Computed values

Formula  Symmetry  Functional  Remark  Result
Cs1 Nb3 O10 Ra2  P4/mmm  r2SCAN  -  nearest neighbours (Nb–O) 1.75 Å; nearest neighbours (Ra–O) 2.84 Å; nearest neighbours (Cs–O) 3.21 Å
Cr11 Ni1 S16  C2/m  r2SCAN  -  states at the Fermi level 0.22 per eV per atom
Cu2 Sn1 Zr2  Cmmm  r2SCAN  -  states at the Fermi level 0.74 per eV per atom
Fe1 Ni6 Sb1  P4/mmm  r2SCAN  -  resistivity times mean free path along worst axis 51.6 ×10⁻¹⁶ Ω m²
Ga2 Ir1 Ni9  P4/mmm  r2SCAN  -  formation energy -0.2 eV per atom
Co1 Si3 Th1  I4mm  r2SCAN  -  resistivity times mean free path along worst axis 32.5 ×10⁻¹⁶ Ω m²
Ba2Mg3Bi4  Cmce  r2SCAN+rVV10  -  plasma frequency 2.87 eV; rms Fermi velocity 6.30 ×10⁵ m/s; resistivity times mean free path 46.5 ×10⁻¹⁶ Ω m²; lowest plasma frequency 0.87 eV; highest plasma frequency 4.70 eV; resistivity times mean free path along best axis 19.4 ×10⁻¹⁶ Ω m²
K2 Mo1 O3 S1  C2/m  r2SCAN  -  electron mass (along b) 3.6 m_e; electron mass (at 10° from the normal to the ab plane) 7.8 m_e; electron mass (at 10° from a) 16 m_e
Br1 I1 Sn1  P3m1  r2SCAN+rVV10  -  electron effective mass 0.41 electron masses
C14H10N2O4S  P-1  r2SCAN+rVV10  -  volume 10 Å³ per atom
Ag1 In1 S2  Pmn2_1  r2SCAN+rVV10  -  band centre from the Fermi level (filled shells, S 3p) -3.95 eV
Dy2 Pr1 Te6 Tl3  C2/m  r2SCAN+rVV10  4f levels left out  calculated least direct gap 1.41 eV; calculated band gap with spin-orbit coupling 0.60 eV; calculated least direct gap with spin-orbit coupling 1.20 eV